Calculated properties

PBEsol gives NaCs₅H₄F₂ (Cmmm) a cell volume per atom of 27.2 Å3/atom.
PET-MAD-S 1.6 (machine-learned potential) predicts that Ca₂Sr₆N₄Se (R3m) (-0.8% biaxial strain in the (0001) plane) has a min. optical phonon freq. at Γ (imag. as negative) of 62.90 cm-1.
r2SCAN+D3(BJ)-ATM gives Hf₃B₄ (Immm) a formation energy per atom of -0.93 eV/atom.
PBEsol predicts that HgPb₄STe₄ (R3̄m) has a min. optical phonon freq. at Γ (imag. as negative) of 29.04 cm-1.
vdW-DF3-opt1 gives graphite (C) (P63/mmc) a calculated energy gap of 0.00 eV. When C (P63/mmc) is measured, the band gap is 0.0 eV (graphite, 0 K).
HSE06 gives Ni4BC (P4/mmm) a density of states N(E) averaged over approximately EF ± 0.2 eV of 0.155 states/eV per atom.
TM predicts that Pb₃Mg₂S₃Se₂ (R3̄m) has a cell volume per atom of 23.6 Å3/atom.
PBEsol gives scheelite-type BiAsO₄ (-1.5% biaxial strain in the (110) plane, other dimensions held) a strain energy of 5.828 meV atom⁻¹ and a half-trace of the in-plane stress tensor (compression negative) of -5.142 GPa.